First-principles data

Formula & Symmetry & Theory & Remark & Highest zone-center phonon [cm-1] \\
\hline
silver nickel scandium fluoride AgNiScF₆ & P3̄1c, No. 163 & r2SCAN+U & without LO-TO splitting & 538 \\
cesium gold selenide CsAuSe & Cmcm, No. 63 & r2SCAN+rVV10 & without LO-TO splitting & 233 \\
Mn2Co21B6 & Fm-3m & DFT-r2SCAN & without LO-TO splitting & 568 \\
KZn2(BO3)Cl2 & R32 & DFT-r2SCAN & without LO-TO splitting & 1269 \\
SrNi3(CO3)4 & R32 & r2SCAN+U & without LO-TO splitting & 1525 \\
silver copper fluoride AgCuF₅ & Cmcm, No. 63 & r2SCAN+rVV10 & has imaginary modes; without LO-TO splitting & 543 \\
Sr₄(CN₂)N₂ & Pnma, No. 62 & DFT-r2SCAN & without LO-TO splitting & 2031 \\
CdZnTeSe & R3m, No. 160 & r2SCAN+rVV10 & without LO-TO splitting & 209 \\
Sm₄Ge₃S₁₂ & R3c, No. 161 & DFT-r2SCAN & without LO-TO splitting & 423 \\
barium tin sulfide BaSn₃S₄ & Pm, No. 6 & r2SCAN+rVV10 & without LO-TO splitting & 318 \\
Ag3SbSe2S2 & C2 & r2SCAN+rVV10 & without LO-TO splitting & 339 \\
CaHfN2 & R-3m & DFT-r2SCAN & without LO-TO splitting & 633 \\